Computed values

crystal & symmetry & theory & E$_{surf}$ [J/m^2] \\
\hline
(011)-oriented YPt$_{3}$Cu$_{6}$Au$_{3}$ surface & Imm2 & DFT (r2SCAN) & 1.36 \\
(10$\bar{1}$1)-oriented VO$_{2}$F surface & P3$_{1}$21 & r2SCAN+U & 0.32 \\